Simulation summary

With BEEF-vdW, we obtain for MgNiSc2 (P4/mmm, no. 123) (remark: doubtful: the cell and its end members may not have kept one structure) an E_mix (ref. MgSc and NiSc, both Pm-3m) of 121.2 meV/atom.